DFT results

When NbPO5 (niobyl phosphate) in P4/nmm, No. 129 is calculated with HSE06, the unit-cell edge length a is 6.421 Å, the unit-cell edge length c is 4.151 Å, the crystallographic density D_x is 3.956 g cm⁻³, the average nearest-neighbor distance is 1.585 Å, the shortest Nb nearest-neighbour distance is 1.734 Å and the d_max from Nb to its first coordination shell is 1.980 Å.
When PdCo2Ni in P4mm, No. 99 is calculated with PBEsol, the total magnetic moment per atom is 1.09 Bohr magnetons per atom.